DFT results

Crystal  Case  Theory  Remark  Shift of the top interface's electron barrier from the unmodified interface's [eV]
MFM capacitor at V = 0 (film: Pca21 Hf₀.₅Zr₀.₅O₂ (001), both electrodes: TiN (111) with Ti termination)  8 cation planes thick, ordered alloy, rock-salt TiN strained to fit the film, abrupt single-domain model, polarization counted from cubic fluorite, with Pt in place of the metal of the electrode's first plane at its top interface, polarized toward the top interface  LDA on r2SCAN+rVV10 geometries  not checked against measurements; an electrode reconstructed; the reference film became distorted at an interface  2.15